Simulation summary

Calculations on ordered Sn0.1Ge0.1Si0.8 (space group P1, #1) with PET-OMAD-S (machine-learned potential) yield a bulk modulus of 79 GPa. With PBE, we obtain for Sn2GeSiO8 (space group P2/m) a bulk modulus of 204 GPa. With PBE, we obtain for Pb4O2SeTe (space group P2/m, #10) a bulk modulus of 58 GPa. Calculations on ordered Na0.5Li0.5NbO3 (space group R3, #146) with PBEsol yield a bulk modulus of 105 GPa.